Computed values

Crystal & Symmetry & Functional & Computed band-gap energy [eV] & lab value \\
\hline
Fe1 Mg1 Np1 O6 & P-31c, No. 163 & HSE & 2.66 & - \\
hexagonal Laves phase ZrAl$_2$ & - & r²SCAN & 0.00 & band gap 0 eV (a metal, no gap) \\
SrCuInS$_3$ & P2$_1$/m & r²SCAN & 0.98 & - \\
C$_{14}$H$_{18}$Cl$_2$N$_2$O$_2$ & P-1 & HSE & 3.81 & - \\
Ba$_2$Cu$_3$RhF$_{12}$ & R-3m & r²SCAN+U & 0.00 & - \\
La$_6$Ge$_2$Te$_3$Se & C2/m & r²SCAN+rVV10 & 0.00 & - \\
CuMn$_2$InSe$_4$ & I-42m & HSE & 1.94 & - \\
KSrVF6 & P-31c & HSE & 3.76 & - \\
SrAgSF & P4/nmm & HSE & 2.32 & - \\
CsK4Ag3F12 & Im-3 & HSE & 0.00 & - \\
RaHf(PO$_4$)$_2$ & C2/m & r²SCAN & 5.56 & - \\
Cs$_2$TeAt$_6$ & Fm-3m & HSE & 1.14 & - \\